{"formula": "α-cristobalite SiO2(101) with 4.9 single silanols per nm²", "case": "band of the Hf-O stretch of OH bonded to Hf (mixed with the bend of OH bonded to Hf and Si; the 2nd highest in wavenumber of 3 such; one mode per cell) at the reacting site after the step O-Hf(C5H5)(OH)2* + H2O → O-Hf(OH)3* + CpH (earlier: HfCp(NMe2)3 binds at O-H and loses NMe2 as HNMe2, then H2O replaces the grafted group's NMe2 with OH, releasing HNMe2 (twice)), 1.6 nm² cell", "xc": "PBEsol", "remark": "such values missed their lab check in r2SCAN+rVV10; the product may have lower forms; less sure, as it couples to atoms that were held", "harmonic frequency [cm⁻¹]": 606}